compound	symmetry	functional	remark	formation energy [eV/atom]	experiment
TaZrC	P31m	vdW-DF-cx	-	-0.59	-
RuNiAl2 intermetallic	Fm-3m, #225	PET-OMat-S (machine-learned potential)	-	-0.68	-
cuprostibite (Cu2Sb)	-	HSE	-	-0.05	formation enthalpy = -2.75 kcal/mol
Pd9AlIn2 intermetallic	Immm, #71	GGA-PBEsol	-	-0.52	-
Zr3Ti3Mn2CoPd3	Cmm2, #35	HSE	-	-0.19	-
ordered RbNa0.5Li0.5S	P-4m2, #115	r²SCAN-L	-	-1.28	-
strontium copper bromide SrCuBr4	I4/mcm, #140	GGA-PBEsol	doubtful	-1.29	-
Mg3Cd3S4Se2	P4mm, #99	PET-OMat-S (machine-learned potential)	-	-0.90	-